compound	symmetry	system	theory	remark	result
MgTiF6	R-3	at 300 kelvin	r²SCAN	-	lattice contribution to the thermal conductivity along a within one grain of size 100 nm 3.5 W m⁻¹ K⁻¹; grain-interior phonon thermal conductivity parallel to b at 100 nm grain size 3.5 W m⁻¹ K⁻¹; c-axis lattice thermal conductivity of a single 100 nm grain 4.3 W m⁻¹ K⁻¹
Ba3Al5	P6_3/mmc	-	r²SCAN	without LO-TO splitting	highest-frequency Γ mode without LO–TO splitting 309 cm⁻¹
Sn3Te4	R-3m	-	r2SCAN+rVV10	-	pressure shift rate of the highest-frequency vibrational mode 2.7 cm-1/GPa; mode Grüneisen parameter γ of the highest optical phonon 0.50; lowest Grüneisen parameter among modes from 50 cm-1 upward 0.4; bulk modulus 33 GPa
BOF	Cm	-	r2SCAN and r2SCAN+rVV10	-	maximum Pockels coefficient r_max 1.90 pm/V; maximum n³r 6.31 pm/V; maximum electro-optic figure of merit n³r/ε (ε along the field) 1.49 pm/V
CaMg2MoN4	Pmn2_1	-	r²SCAN	-	elastic stiffness constant C11 197 GPa; elastic stiffness constant C12 115 GPa; elastic stiffness constant C13 95.9 GPa; elastic stiffness constant C22 160 GPa; elastic stiffness constant C23 72.5 GPa; elastic stiffness constant C33 143 GPa
InAlP2	I-42d	-	r²SCAN	-	pressure shift rate of the highest-frequency vibrational mode 8.5 cm-1/GPa; mode Grüneisen parameter γ of the highest optical phonon 1.53; lowest Grüneisen parameter among modes from 50 cm-1 upward -0.9; bulk modulus 79 GPa
Ca2ZrMoO6	P2_1/c	-	r2SCAN+U	-	centroid of the Ca-projected phonon DOS 205 cm⁻¹; centroid of the Zr-projected phonon DOS 232 cm⁻¹; centroid of the Mo-projected phonon DOS 247 cm⁻¹; centroid of the O-projected phonon DOS 405 cm⁻¹
fluorite-type SrCl2	-	p-type transport	HSE06 + SOC	-	S at carrier concentration 1e+18 cm⁻³ and T = 300 K 666 μV K⁻¹; S at carrier concentration 1e+19 cm⁻³ and T = 300 K 468 μV K⁻¹; S at carrier concentration 1e+20 cm⁻³ and T = 300 K 274 μV K⁻¹; S at carrier concentration 1e+21 cm⁻³ and T = 300 K 105 μV K⁻¹